DFT results

| compound | case | functional | remark | Δz of the departing fragment at 221.8 fs [Å] | Δz of the departing fragment at 283.3 fs [Å] | Δz of the departing fragment at 355.3 fs [Å] |
|---|---|---|---|---|---|---|
| rearranged form of amorphous HfO2 with F, then modified (added HF: 1.7 per nm²) | recoil ejection of HfF5 from the surface, kick along the outward normal to the group HfF5 as a whole with ligands that it shared with its neighbours, which has 1 Hf-O and 4 F-Hf bonds to the surface and whose Hf lies 1.84 Å below the highest atom, 1.19 nm² cell at 0 K, one trajectory after a recoil of 10.25 eV, the departing fragment being the kicked atoms with any ligands that hung on them, less any that have broken away | r2SCAN molecular dynamics | may be off, as the trajectory didn't conserve energy well; a learned potential made the glass | 3.51 | 4.00 | 4.50 |